{"compound": "BaPbTi2O6", "space_group": "Pmm2", "system": "+1.6% biaxial strain in the (010) plane, other dimensions held", "method": "DFT-PBE", "remark": "doubtful: it relaxed to a cell whose proportions differ from the given one's by over 8%", "hole mass (harmonic mean over directions) [m_e]": 1.450, "energy relative to the unstrained cell [meV/atom]": 2.928, "mean in-plane stress, positive in tension [GPa]": 2.314}